formula; space group; theory; remark; result
triclinic CsAsS2O8; P1, triclinic; derived from HSE06 and from the Bethe-Salpeter equation (on r²SCAN's bands); -; photon energy of the lowest singlet exciton, which lies its binding energy below the least direct gap in HSE06 4.30 eV
monoclinic Li7Cr2O6F3; C2/m, monoclinic; r²SCAN+U; -; "density 3.42 g/cm³; energy above competing phases 14 meV/atom"
rhombohedral KGeAs; R3m, rhombohedral; r2SCAN; -; "cooling rate of a hot electron by polar phonons 0.156 eV/ps; time between a hot electron's emissions of polar phonons 71.8 fs; mass of a hot electron 0.122 mₑ; cooling rate of a hot hole by polar phonons 0.296 eV/ps; time between a hot hole's emissions of polar phonons 36.8 fs; mass of a hot hole 0.485 mₑ"
hexagonal BaMg3Cd2; P6/mmm, hexagonal; PBEsol; -; net moment 0.00 μB/atom
CdZnGe2O6; C2/c; r2SCAN; -; "density 5.84 g/cm³; energy above competing phases 13 meV/atom; cohesive energy 4.43 eV/atom"
tetragonal CaTa3H6; P-4m2, tetragonal; r2SCAN; -; energy of formation -0.28 eV/atom
orthorhombic Cs2CuSb; Cmcm, orthorhombic; HSE06; -; calculated band gap 1.78 eV
L12 YbIn3; -; r2SCAN; -; phonon-limited resistivity at 300 K 9.9 μΩ cm
trigonal CaPbHgF6; P3m1, trigonal; r2SCAN; without LO-TO splitting; top optical phonon 377 cm-1
Pb2ScF7; Immm; r2SCAN; -; "density 7.29 g/cm³; energy above competing phases 92 meV/atom; cohesive energy 4.74 eV/atom"
rhombohedral Ba2PdTe; R-3m, rhombohedral; r²SCAN+rVV10; without LO-TO splitting; top optical phonon 115 cm-1
monoclinic Pb2CdO2I2; C2/m, monoclinic; r²SCAN+rVV10; -; "density 7.59 g/cm³; energy above competing phases -15 meV/atom; cohesive energy 3.41 eV/atom"